Computed values

CsVP$_2$O$_7$ (space group No. 14) by r2SCAN+U -> shear modulus of elasticity 43.5 GPa, modulus of elasticity in tension 106 GPa, ν 0.22, density 3.78 g/cm^3, bulk modulus −V(∂P/∂V) 62.8 GPa, A$_U$ 0.42
Nd3NiGa10 (space group Pmmm) by r²SCAN -> shear modulus of elasticity 58.6 GPa, modulus of elasticity in tension 143 GPa, ν 0.22, density 7.21 g/cm^3, bulk modulus −V(∂P/∂V) 84.6 GPa, A$_U$ 0.08